Calculated properties

Pb4S2SnTe3 in #8 by GGA-PBEsol -> formation energy -0.41 eV per atom
InIrMn2 in #216 by GGA-PBEsol (remark: not the ground state) -> largest single-site spin moment (m_max) 3.584 Bohr magnetons